Lithium substituting for gallium next to indium substituting for gallium in beta-gallia (C2/m, #12) (charge -1, spin 1/2, on the Ga site with 4 O at a mean 1.84 Å and the Ga site with 6 O at a mean 2.00 Å, about C1 symmetry, nucleus: Li with 4 O at 1.83 to 2.00 Å, part of the defect, 2.0 Å from the atom with the most spin) was studied in HSE06, where its isotropic ⁷Li hyperfine coupling a equals -2.74 MHz, its axial ⁷Li hyperfine coupling b (A∥ = a + 2b) equals 3.03 MHz, its quadrupole coupling eQVzz/h of ⁷Li equals -0.22 MHz, its field-gradient asymmetry η equals 0.11, its net spin on the atom (in its Voronoi cell) equals -0.001 electrons and its net p spin on the atom (in its PAW sphere) equals -0.001 electrons.

Within r2SCAN, a Zn atom (bonded to 3 O and 1 H; to 4 O without the defect; 1.62 Å from the defect) at interstitial H (charge -1; as H on metal; nearest metals Zn at 1.6 Å, Zn at 1.6 Å, Zn at 2.8 Å, Zn at 2.9 Å and Zn at 3.2 Å) in amorphous GaZnO_x (Ga/Zn = 1/5) (remark: such values missed their lab check; a learned potential made the glass; usually not the lowest form at this charge; includes a lasting rearrangement of the glass) is found to have a quadrupole coupling C_Q of ⁶⁷Zn of 12.5 MHz and a field-gradient asymmetry η of 0.09.